First-principles data

Within DFT (r2SCAN), Na2BrCl (space group R-3m, #166) is found to have a density of 2.78 g/cm³, an energy above competing phases of 6 meV/atom and a cohesive energy of 3.14 eV/atom.
Within r²SCAN+rVV10, ScBe2 (space group P6/mmm) (no spin) is found to have a density of 2.54 g/cm³, a cohesive energy of 4.05 eV/atom and a states at Fermi level of 0.477 per eV per atom.